First-principles data

According to r2SCAN meta-GGA, Tc2Ge (space group I4/mmm) has a r2SCAN electron-phonon resistivity at 300 K in the lowest-resistivity direction of 16.18 μΩ cm.